a-SiO₂ with an OH site density of 4.1 sites/nm², reaction Ru(chd)(CO)3 → Ru(chd)(CO)2* + CO (Ru(chd)(CO)3 = tricarbonyl(1,3-cyclohexadiene)ruthenium) at a full inhibitor layer of (dimethylamino)trimethylsilane (bound by SiMe3(NMe2) + H* → SiC3H9* + C2H7N; 2.8 per nm²), 1.45 nm² cell, gas at 10 Pa by transition-state theory on ωB97M-V//r2SCAN+rVV10 (remark: not checked against measurements; a product has no bond to the surface, and might desorb; from a constrained structure, not a true saddle; one patch of a glass that a learned potential made; the slab has a lower form; with estimated vibrations) -> log10 of the site-normalised net rate (s⁻¹) at 150 °C, parallel reactions not considered -15.8, log10 of the site-normalised net rate (s⁻¹) at 250 °C, parallel reactions not considered -12.9, log10 of the site-normalised net rate (s⁻¹) at 350 °C, parallel reactions not considered -10.8